Simulation summary

With r2SCAN meta-GGA, we obtain for PtPd3Ge4 (Cmc21) a formation energy of -0.45 eV atom⁻¹.
With DFT (PBEsol), we obtain for Cd2Mg3Hg5S8TeSe (Pm) a formation energy of -0.57 eV atom⁻¹.
With DFT (PBE), we obtain for InGaAlSb3 (Pm) (remark: doubtful: it includes the strain energy of another functional's geometry) a formation energy of -0.13 eV atom⁻¹.
With PBE+D3(BJ), we obtain for a two-dimensional crystal of ScNbS4 (P2/m) (thickness 1 layer) a formation energy of -1.30 eV atom⁻¹.
Calculations on TaWN2 (Pmn21) with WC (remark: doubtful: it includes the strain energy of another functional's geometry) yield a formation energy of -0.74 eV atom⁻¹.
With DFT (PBE), we obtain for BiSi2TaO8 (I-4m2) a formation energy of -2.34 eV atom⁻¹.
Calculations on BeGePAs (R3m) with DFT (PBEsol) yield a formation energy of -0.15 eV atom⁻¹.
Calculations on a two-dimensional crystal of Ta3VSe8 (C2/m) (thickness 1 layer) with MACE-MPA-0 (machine-learned potential) (remark: doubtful: it includes the strain energy of another functional's geometry) yield a formation energy of -0.76 eV atom⁻¹.
With DFT (PBEsol), we obtain for Si3C (R3m) a formation energy of 0.26 eV atom⁻¹.
Calculations on a two-dimensional crystal of WVSe4 with r2SCAN meta-GGA yield a formation energy of -0.67 eV atom⁻¹.
With DFT (PBE), we obtain for ordered Cd0.25Mg0.75O (Amm2) (remark: doubtful: it includes the strain energy of another functional's geometry) a formation energy of -2.17 eV atom⁻¹.
With rSCAN, we obtain for Hf3Ti2MoN6 (Pm) (remark: doubtful: it includes the strain energy of another functional's geometry) a formation energy of -1.73 eV atom⁻¹.
With r2SCAN meta-GGA, we obtain for ordered VTa0.5Nb0.5S4 (Immm) (remark: doubtful: it includes the strain energy of another functional's geometry) a formation energy of -0.94 eV atom⁻¹.
With DFT (PBE), we obtain for Ti3Mo4 (C2/m) a formation energy of -0.10 eV atom⁻¹.
Calculations on ordered TiMo0.25W0.75CN (P3m1) with MACE-MPA-0 (machine-learned potential) yield a formation energy of -0.62 eV atom⁻¹.
Calculations on Ta3S4 (C2/m) with DFT (PBE) yield a formation energy of -0.94 eV atom⁻¹.